formula	case	functional	remark	d_Cl-Si [angstrom]	H···A distance as acceptor A in O–H···A [angstrom]	height above the topmost non-hydrogen atom of the adsorbate-free surface [angstrom]
amorphous InGaZnO₄ bearing 6.9 OH groups per square nanometer	Cl atom (in ClH2OSi; bonded to Si; accepting an H bond from O) of the adsorbed product of the step O-SiHCl2* + H2O → O-SiHCl(OH)* + HCl (earlier: SiHCl3 binds at O-H and loses Cl as HCl), coverage 0.86 per nm²	r²SCAN+rVV10	one small patch, and a learned potential made the glass; the surface is metastable, as it has a lower form; the product may have lower forms	2.12	2.44	-1.0